CdPtF4 in I4/mcm by r2SCAN meta-GGA → density 7.95 g/cm³, energy above competing phases 112 meV/atom, cohesive energy 3.50 eV/atom
TlAgS in Pnma by optB86b-vdW → density 8.07 g/cm³
Fe3Cr3O8 in C2/m by r2SCAN+U → density 5.03 g/cm³, energy above competing phases 7 meV/atom
NbFeBe4 in P-6m2 by r2SCAN meta-GGA → density 4.97 g/cm³, energy above competing phases 138 meV/atom, cohesive energy 4.48 eV/atom, states at Fermi level 0.35 per eV per atom
NaNb2S4 in P3m1 by r2SCAN+rVV10 → density 4.16 g/cm³, energy above competing phases 72 meV/atom, cohesive energy 5.19 eV/atom, states at Fermi level 0.38 per eV per atom
LaNiIn in P-62m by r2SCAN meta-GGA → density 7.74 g/cm³, cohesive energy 4.16 eV/atom, states at Fermi level 0.94 per eV per atom
Li2AuSb in F-43m by r2SCAN+rVV10 → density 7.96 g/cm³, cohesive energy 3.02 eV/atom, states at Fermi level 0.05 per eV per atom
Cs2Ti2O5 in C2/m by r2SCAN meta-GGA → density 4.54 g/cm³, energy above competing phases -16 meV/atom
HgTa2O6 in P2_1/c by DFT (PBE) → density 9.27 g/cm³, energy above competing phases 8 meV/atom, cohesive energy 6.19 eV/atom
Rb5Sc3Mo2S10 in C2/m by r2SCAN+rVV10 → density 3.85 g/cm³, energy above competing phases 48 meV/atom, cohesive energy 4.58 eV/atom
Li2EuBO4 in I-42m by r2SCAN meta-GGA → density 5.42 g/cm³, energy above competing phases 94 meV/atom, cohesive energy 5.46 eV/atom
CaNi2P2 in I4/mmm by r2SCAN+rVV10 → density 5.22 g/cm³, energy above competing phases -46 meV/atom, cohesive energy 4.77 eV/atom, states at Fermi level 0.40 per eV per atom
Ti8NbC in R-3m by r2SCAN meta-GGA → density 4.96 g/cm³, energy above competing phases 71 meV/atom, cohesive energy 5.31 eV/atom, states at Fermi level 1.00 per eV per atom
La2SbO2 in Cmce by DFT (PBE) → density 6.05 g/cm³, energy above competing phases -82 meV/atom, cohesive energy 6.19 eV/atom
Na2Pb6Te7 in Fm-3m by r2SCAN+rVV10 → density 6.99 g/cm³, cohesive energy 3.03 eV/atom, states at Fermi level 0.10 per eV per atom
K2PaF7 in C2/c by r2SCAN meta-GGA → density 4.81 g/cm³, energy above competing phases -35 meV/atom, cohesive energy 5.19 eV/atom
Sm2ReOs3 in P6_3/mmc by DFT (PBE) → density 15.60 g/cm³, states at Fermi level 1.11 per eV per atom
Ta2W3N4 in P6_3/mmc, non-spin-polarized by r2SCAN meta-GGA → density 16.20 g/cm³, cohesive energy 7.05 eV/atom, states at Fermi level 0.39 per eV per atom
Na3CuMn2Te4 in Cm by r2SCAN meta-GGA → density 4.43 g/cm³, cohesive energy 3.01 eV/atom
Y2Pt3Si in P-1, non-spin-polarized by r2SCAN meta-GGA → density 11.39 g/cm³, cohesive energy 6.26 eV/atom, states at Fermi level 0.424 per eV per atom
BeB6 in Fm-3m by DFT (PBE) → density 2.33 g/cm³, energy above competing phases 196 meV/atom, cohesive energy 5.70 eV/atom, states at Fermi level 0.17 per eV per atom; vs measured: BeB6 (phase not stated): density 2.33 g/cm³ (X-ray density)
SrCaOs4As4 in Cmmm by r2SCAN meta-GGA → density 10.20 g/cm³, energy above competing phases 225 meV/atom, cohesive energy 5.16 eV/atom, states at Fermi level 0.38 per eV per atom
YRhAs in P-62m by DFT (PBE) → density 7.94 g/cm³, energy above competing phases 6 meV/atom, cohesive energy 5.41 eV/atom, states at Fermi level 0.76 per eV per atom
La4Th2Sn2C in I4/mmm by r2SCAN+rVV10 → density 8.25 g/cm³, cohesive energy 5.39 eV/atom